Crystal; Symmetry; Theory; Remark; E_form [eV per atom]
tetragonal Ti₃Ni₄; I4/mmm, no. 139; GAM; -; -0.25
CuIn4GaO8; F-43m; r2SCAN; -; -1.62
tetragonal Cu₂ScAlSe₄; I4̄2m, no. 121; SevenNet-0 (machine-learned potential); -; -0.80
tetragonal ZrNi₂In₅; I4/mmm, no. 139; rMS-RPBEl; doubtful: it includes the strain energy of another functional's geometry; -0.21
trigonal SbSe₂; P3̄m1, no. 164; PET-MAD-S 1.6 (machine-learned potential); doubtful: it includes the strain energy of another functional's geometry; -0.17
orthorhombic La₂AgAuIn₄; Amm2, no. 38; r2SCAN+rVV10+SOC; -; -0.62
tetragonal SrCaMgIn₇; P4̄m2, no. 115; PBEsol; -; -0.29
SiGeS4; C2; PBEsol; -; -0.51